Computed values

β-Co2As2O7 (C2/m)
functional: DFT (r2SCAN)
remark: doubtful
hole mass (harmonic mean over directions): 4.956 m_e

LiNaAg2I4 (I-42m)
functional: DFT-LDA
hole mass (harmonic mean over directions): 0.669 m_e